Computed values

When the (10-10) facet of CoSn intermetallic (P63/mmc, #194) (film 13.3 angstroms in thickness) is calculated with DFT (PBEsol), the D(E) averaged from about 0.2 eV below to about 0.2 eV above EF is 1.042 states/eV per atom.

When the (11-20) facet of Pt2Pd7 intermetallic (P-31m, #162) (film 4.8 angstroms in thickness) is calculated with DFT (PBEsol), the D(E) averaged from about 0.2 eV below to about 0.2 eV above EF is 1.828 states/eV per atom.

When MnPt2Cu6 intermetallic (C2/m, #12) is calculated with DFT (PBEsol) (remark: not the ground state), the D(E) averaged from about 0.2 eV below to about 0.2 eV above EF is 0.376 states/eV per atom, the spin polarization P close to the Fermi level is -4.75 % and the maximum atom-resolved spin moment is 3.471 μ_B.

We ran HSE06 hybrid DFT on the (100) facet of Pt5Ag4 intermetallic (I4/mmm, #139) (film 8.5 angstroms in thickness) and found that its D(E) averaged from about 0.2 eV below to about 0.2 eV above EF is 0.489 states/eV per atom.